* Ti2V4MoWSi4 (space group No. 8): PBEsol formation energy -0.3 eV atom⁻¹
* trirutile NiTa2O6, chromium-for-nickel substitution, 12.5% Cr substitution: HSE06 (remark: doubtful: the moment doesn't fit the electron count, so bands are partly filled on this k-mesh) computed maximum gap around the Fermi energy 3.858 eV, computed ε(lowest unoccupied) − ε(highest occupied) 0.000 eV, cell spin magnetic moment 16.25 μB, largest local spin magnetic moment μ_spin 2.670 μB
* Mn3B2 (space group No. 127), neutral manganese vacancy defect (4-fold site), 40 atoms/cell: r2SCAN electronic density of states near the Fermi level (within about 0.4 eV) 0.529 states/eV per atom, spin polarization around the Fermi energy 30.01 %, cell spin magnetic moment 43.01 μB, largest local spin magnetic moment μ_spin 2.368 μB
* Sr3In3SnGe2H3 (space group No. 146): r2SCAN average volume per atom 23 Å³ per atom
* SbSeCl (space group No. 12), two-dimensional (2D) nanosheet, 2 layers thick: HSE06+D3 cleavage energy Ecl 0.2 J/m^2
* Hf4AuC2S (space group No. 187), neutral krypton interstitial defect, 32 atoms/cell: PBEsol max. displacement of host atoms 1.809 Å
* Ge6SSeTe4 (space group Pm), neutral Se interstitial, 24-atom cell: HSE06 computed maximum gap around the Fermi energy 0.204 eV, computed ε(lowest unoccupied) − ε(highest occupied) 0.204 eV
* BaSr3Zn2 (space group No. 99), (110) surface, 5.5 Å thick film: r2SCAN average nearest-neighbour interatomic distance 3.203 Å, distance between the top and bottom atomic planes of the slab 3.187 Å, minimum interatomic distance 3.174 Å
* IrO2 (space group No. 136): LDA+U electronic density of states near the Fermi level (within about 0.4 eV) 0.464 states/eV per atom
* AlB2-type ZrB2 (space group No. 191), gallium-for-boron substitution, substituted fraction x = 1/16: PBEsol electronic density of states near the Fermi level (within about 0.4 eV) 0.109 states/eV per atom
* CaMnNiP2 (space group No. 119), (100) surface, 7.5 Å thick film: PBEsol surface energy 1.6 J/m^2
* VWRu6 (space group No. 187): HSEsol electronic density of states near the Fermi level (within about 0.4 eV) 0.958 states/eV per atom